## reaction Ru(CH2CHCH2)2(cod)* + O* → Ru(CH2CHCH2)(CH2CCH2)(cod)* + OH* on Ru(0001), cod: 1,5-cyclooctadiene
rev-vdW-DF2 results
remark: this method missed its lab check
E_act vs. separately adsorbed reactants: 1.36 eV

## reaction Rh(acac)3* + O* → Rh(acac)2* + CH3C(O)2CHC(CH3)O* on Rh(111) precovered with 5.1 O per nm², 1.57 nm² cell, acac: acetylacetonate
rev-vdW-DF2 results
remark: this method missed its lab check on clean surfaces' barriers; the barrier may be too low, as DFT didn't follow the whole path; DFT didn't follow the whole path
E_act vs. separately adsorbed reactants: 1.75 eV